Calculated properties

crystal  symmetry  functional  result
Y$_8$C$_3$NSe$_4$  R$\bar{3}$m  r²SCAN  average QTAIM atomic volume of Y 14.6 Å³; average QTAIM atomic volume of C 21.3 Å³; average QTAIM atomic volume of N 18.9 Å³; average QTAIM atomic volume of Se 29.4 Å³
Al$_7$Ga$_4$Ca$_3$  C2/m  r²SCAN  average QTAIM atomic volume of Ca 13.9 Å³; average QTAIM atomic volume of Ga 29.4 Å³; average QTAIM atomic volume of Al 16.2 Å³
Ga$_2$V$_5$Ge  I4/mcm  r²SCAN  average QTAIM atomic volume of V 12.0 Å³; average QTAIM atomic volume of Ga 16.7 Å³; average QTAIM atomic volume of Ge 19.4 Å³
Bi$_3$Ba$_8$PBr$_4$  R$\bar{3}$m  r²SCAN+rVV10  average QTAIM atomic volume of Ba 31.3 Å³; average QTAIM atomic volume of Bi 59.7 Å³; average QTAIM atomic volume of P 47.5 Å³; average QTAIM atomic volume of Br 45.1 Å³
Ga$_2$Ac$_2$S  R$\bar{3}$m  r²SCAN+rVV10  average QTAIM atomic volume of Ac 27.1 Å³; average QTAIM atomic volume of Ga 24.9 Å³; average QTAIM atomic volume of S 30.6 Å³
hexagonal In$_2$ZnS$_4$  P$\bar{3}$m1  r²SCAN+rVV10  average QTAIM atomic volume of Zn 12.6 Å³; average QTAIM atomic volume of In 17.2 Å³; average QTAIM atomic volume of S 28.7 Å³
C$_{12}$H$_8$Br$_2$N$_2$O$_2$Os  Pc  r²SCAN+rVV10  average QTAIM atomic volume of N 11.9 Å³; average QTAIM atomic volume of H 6.2 Å³; average QTAIM atomic volume of Os 14.4 Å³; average QTAIM atomic volume of C 10.6 Å³; average QTAIM atomic volume of O 20.6 Å³; average QTAIM atomic volume of Br 38.9 Å³
NaLiHgSe2  C2/m  r²SCAN+rVV10  average QTAIM atomic volume of Na 10.2 Å³; average QTAIM atomic volume of Li 3.8 Å³; average QTAIM atomic volume of Hg 29.1 Å³; average QTAIM atomic volume of Se 39.1 Å³
YRh3  P63/mmc  r²SCAN  average QTAIM atomic volume of Y 14.6 Å³; average QTAIM atomic volume of Rh 17.9 Å³
PbMnI4  C2/m  r²SCAN+U+rVV10  average QTAIM atomic volume of Pb 26.4 Å³; average QTAIM atomic volume of Mn 14.1 Å³; average QTAIM atomic volume of I 47.2 Å³
AgOsLu$_2$  Fm$\bar{3}$m  r²SCAN  average QTAIM atomic volume of Lu 14.3 Å³; average QTAIM atomic volume of Os 28.9 Å³; average QTAIM atomic volume of Ag 21.6 Å³
C11H12O2S2  P21  r²SCAN+rVV10  average QTAIM atomic volume of C 10.7 Å³; average QTAIM atomic volume of H 6.3 Å³; average QTAIM atomic volume of O 17.7 Å³; average QTAIM atomic volume of S 16.2 Å³
CrLuO$_2$  P2/c  r²SCAN+U  average QTAIM atomic volume of Lu 11.8 Å³; average QTAIM atomic volume of Cr 20.1 Å³; average QTAIM atomic volume of O 14.1 Å³
Rh$_3$Mg  I4/mmm  r²SCAN  average QTAIM atomic volume of Mg 4.9 Å³; average QTAIM atomic volume of Rh 17.2 Å³
Sc$_5$PS$_5$  C2/m  r²SCAN  average QTAIM atomic volume of Sc 10.4 Å³; average QTAIM atomic volume of P 26.6 Å³; average QTAIM atomic volume of S 26.9 Å³
Ga$_4$In$_7$Sr$_3$  C2/m  r²SCAN  average QTAIM atomic volume of Sr 20.5 Å³; average QTAIM atomic volume of In 28.1 Å³; average QTAIM atomic volume of Ga 25.4 Å³